Calculations on CuAsPCl [P3m1] with DFT (LDA) yield a bulk modulus of 52 GPa.